Calculated properties

* Ca2C2At (C2/c): DFT-r2SCAN resistivity–mean free path product along the worst axis 50.3 ×10⁻¹⁶ Ω m²